crystal; symmetry; case; theory; remark; result
Al3 Ti1; I4/mmm, tetragonal; Al vacancy (V_Al), Al sublattice 4d, Strukturbericht D0_22; r²SCAN + dilute-defect thermodynamics; not checked against measurements; effective formation energy at low temperature (stoichiometric crystal) 2.65 eV
the gas-phase dissociative electron attachment e⁻ + SeMe(SH) → Se(SH)⁻ + CH3; -; -; ωB97M-V//ωB97X-D3(BJ); not checked against measurements; thermochemical threshold energy at 0 K 0.46 eV
a-InGaZnO₄ cooled at a rate of 3 × 10¹² K/s; -; O atom (neighbours Ga at 1.86 Å (which has 4 O), Zn at 1.94 Å (4 O), In at 2.09 Å (5 O)), melt-quench model no. 1, without defects, 1 eV smearing, energy calibration from the experimental ZnO peak position; r²SCAN with half a core hole; "such values missed their lab check; a learned potential made the glass"; "onset of the O K-edge absorption (where the cross-section reaches 0.25 Mb) 531.87 eV; centroid of the O K-edge absorption (over 528 to 548 eV) 538.83 eV; peak energy of the O K-edge absorption (1st of 4 peaks) 534.5 eV; peak energy of the O K-edge absorption (2nd of 4 peaks) 537.5 eV; peak energy of the O K-edge absorption (3rd of 4 peaks) 543.0 eV; peak energy of the O K-edge absorption (4th of 4 peaks) 544.5 eV"
non-crystalline Al₂O₃ on top of a single MoS₂ monolayer; -; "Al atom (bonded to 4 O at 1.72 to 1.81 Å; 1.9 Å into the amorphous Al2O3 from the interface) in a stack"; HSE06 ΔSCF on HSE06+D3(BJ) geometries; "atoms' shifts narrowly missed their lab check; one small model of the interface; the frozen core made Al's shifts 12% off in test molecules"; core-level Al 2p binding-energy shift (relative to the mean line inside the amorphous Al2O3) 0.64 eV
single W atom on freestanding monolayer 1H-MoTe₂ with an O_Te substitutional defect in the upper face; -; -; r²SCAN+rVV10; "this method missed its lab check; the top is a crossing of two electronic states"; "energy relative to the free atom (at the transition state for passing through) -0.82 eV; energy relative to bulk W (at the transition state for passing through) 7.54 eV; energy relative to an adatom on the pristine sheet (at the transition state for passing through) 0.83 eV"
[Ba(C₆H₄O₂)(H₂O)₈] species in an aqueous medium; -; "distorted bicapped square antiprismatic, singlet, ligand bound by 2 phenolic O; ligand, in any protonation state: catecholate"; B3LYP-D4/C-PCM with no outer waters; -; "O-H bond length of the most positive H 0.970 Å; zero-point energy 720.5 kJ/mol; coordination number of Ba 10.0"
gas-phase ion-pair formation e⁻ + Zr(MeCp)2Me → Zr(MeCp)Me⁺ + MeCp⁻ + e⁻; -; -; r²SCAN-D4//ωB97X-D3(BJ); not checked against measurements; thermochemical threshold energy at 0 K 8.55 eV
amorphous Si3N4 with 4.3 NH2 and 4.3 NH per nm²; -; "tetrakis(dimethylamido)hafnium adsorbed on a full inhibitor layer of 1,2,4-triazole (bound by triazole + NH2* → C2H2N3* + NH3; 3.4 per nm²), 1.16 nm² cell"; transition-state theory on ωB97M-V//r²SCAN+rVV10; "not checked against measurements; one patch of a glass that a learned potential made; the slab has a lower form; with estimated vibrations"; "Arrhenius activation energy of molecular desorption (250 °C) 1.22 eV; log10 of the rate constant of molecular desorption in s⁻¹ (150 °C) 9.0; log10 of the rate constant of molecular desorption in s⁻¹ (250 °C) 11.8"
gas-phase dissociative electron attachment e⁻ + WCl5(NHMe2) → WCl4(NHMe2) + Cl⁻; -; -; PBE0-D3(BJ)//ωB97X-D3(BJ); not checked against measurements; thermochemical threshold energy at 0 K -0.78 eV
pyridine adsorbed on bare α-MoO3(010); -; molecularly adsorbed at 0.77 per nm²; r²SCAN+rVV10; -; "deformation energy of the surface 0.02 eV; deformation energy of the adsorbate 0.01 eV; interaction energy of the deformed adsorbate and surface -0.38 eV; nonlocal dispersion term of the adsorption energy -0.22 eV"
aqueous [Fe(C6H5O7)(H2O)3]⁻; -; "octahedral, quintet, ligand bound by 1 alcohol OH and 2 carboxyl O, protonated at coordinated alcohol O; ligand, in any protonation state: citrate"; B3LYP-D4/C-PCM with no outer waters; -; "O-H bond length of the most positive H 0.971 Å; zero-point energy 498.5 kJ/mol; coordination number of Fe 6"
Si(100)-(2×1), with one H on each dimer atom; -; "surface Si atom (bonded to 3 Si, and to O of the adsorbate; level with the adsorbate-free surface's top heavy atom) beside reacted hexafluoroacetylacetone (enol) (turned into C5H3F6O2 (with H from the slab, on Si)), coverage 0.85 per nm²"; r²SCAN on r²SCAN+rVV10 geometries; other products may be lower; "Bader charge of Si (ground state) 0.72 e; Bader charge of Si (with the core hole, counting its charge) -0.30 e"
thermal ALD of Ru on Ru(0001) from Ru(EtCp)(dmpd), then (CH3)2NNH2; -; doses: 10 Pa for 2 s then 100 Pa for 10 s, with 5 s purges, dmpd: 2,4-dimethylpentadienyl; a mean-field microkinetic model on RPBE//rev-vdW-DF2 (worse than guessing on published processes); "this model missed its lab check; the model has no sink for the precursor's carbon, so any that stays limits growth; no growth of Ru, with solid C favoured; that may be false, as this functional puts deposition too far uphill"; "net Ru growth per cycle (100 °C) 0.00 atoms/nm²; net Ru growth per cycle (200 °C) 0.00 atoms/nm²"
Ir(111) slab with a p(2×2) array of O adatoms in threefold fcc positions (¼ monolayer); -; "surface O atom (bonded to 3 Ir, and to Hf of the adsorbate; 0.1 Å above the adsorbate-free surface's top heavy atom) beside intact adsorbed HfCl4, 0.98 nm⁻² coverage"; PBEsol ΔSCF on r²SCAN+rVV10 geometries; its lab check passed, but had no case like this; core-level O 1s binding energy (from the Fermi level, calibrated to one measured line) 530.77 eV
diamond-cubic Ge; Fd3̄m, cubic; O-vacancy pair (Oᵢ–V_Ge), at the measured lattice, charge -1, spin 1/2, about Cs symmetry, nucleus: Ge with 4 Ge at 2.47 to 2.55 Å, 2.55 Å from the atom with the most spin; PBEsol on HSE06 geometries; "probably depends on the cell's size; sensitive to the k-mesh"; net spin on the atom (in its Voronoi cell) 0.035 electrons
HfO₂-covered Ge(001); -; mean line of the regular Hf atoms inside the amorphous HfO2 in a stack; r²SCAN ΔSCF on HSE06 geometries; one small model of the interface; difference of the Hf 4f binding energy from that of gaseous HfF4 (the solid's counted from the valence band maximum of Ge, and the gas's from the vacuum level) -9.40 eV
CH₃C(CH)(CH₃)NH₂(a) → CH₃C(C)(CH₃)NH₂(a) + H(a) on the Mo(110) facet; -; -; RPBE//rev-vdW-DF2; -; activation barrier from the adsorbed reactant 0.40 eV
ZnO (hexagonal, P63mc) with 6.25% Br occupancy on the O site (2.6×10²¹ cm⁻³); -; periodic charge-neutral doping, pristine r2SCAN lattice constants, SOC not included; r2SCAN meta-GGA; "not checked against measurements; the Fermi level is uncertain"; Fermi level above the conduction band edge 1.705 eV
breakup of surface-bound CHCHCHC into surface-bound CCHCHC and H fragments on (021)-oriented, Si-terminated C49 TiSi₂ (crystal axes chosen so that a < c < b); -; -; RPBE//rev-vdW-DF2; not checked against measurements; reaction energy (each species adsorbed separately) -0.06 eV
reactant complex (RC) for the ligand-exchange reaction Ta(CH₃)₃Cl₂ + BH₃ → TaH(CH₃)₂Cl₂ + BH₂CH₃ in the gas phase; -; singlet spin state; r²SCAN-D4//ωB97X-D3(BJ); not checked against measurements; enthalpy at 298 K relative to the separated reactants -63.7 kJ/mol
amorphous HfO₂ with 6.7 OH/nm²; -; inhibitor layer of chlorotrimethylsilane (bound by SiMe3Cl + H* → SiC3H9* + HCl), lateral cell area: 1.19 nm²; ωB97M-V//r²SCAN+rVV10; "r2SCAN+rVV10 missed its lab check on layers' densities and losses; one patch of a glass that a learned potential made"; saturation coverage (until sites run out or further molecules gain over 0.5 eV less than the first) 3.3 molecules per nm²
first intermediate in the aqueous cleavage of the Si-O bond of Si(OH)3-OH by HF; -; "2 further explicit waters, etchant at 1 mol/L, associative path; at this point: adduct"; B3LYP-D4/C-PCM; -; "Si-O distance (bond to the leaving group) 1.717 Å; Si-F distance (new bond) 1.753 Å; angle between the new bond and the bond to the leaving group 88 degrees"
cleavage of the Ga–O bond in the Ga(OH)₂(H₂O)–OSn(OH)₃ cluster (a model of In, Ga, Zn or Sn oxide, e.g. IGZO or ITO) by aqueous H₃PO₄; -; 3 extra explicit H2O, [etchant] = 1 M, incoming ligand coordinates to the metal first; ωB97M-V/C-PCM//B3LYP-D4; "this method missed its lab check; rough, as its top isn't a saddle; the metal has fewer neighbors than in many solids, so may react far more easily than its film; the metal may hold too few waters; ωB97M-V's barriers on metals are below measured ones; forms with a further bridge, which can be much lower, were left out"; "Gibbs energy barrier at 25 °C (largest rise from the reactants or any minimum reached first) 30.9 kJ/mol; log10 of the Eyring rate per bond in s⁻¹ (25 °C, 1 mol/L of etchant) 7.4"
ferroelectric LiNbO3; R3c; Al on Li's site; DD-RSH-CAM; a further charge may be stable; "highest stable charge 2 e; lowest stable charge 0.00 e"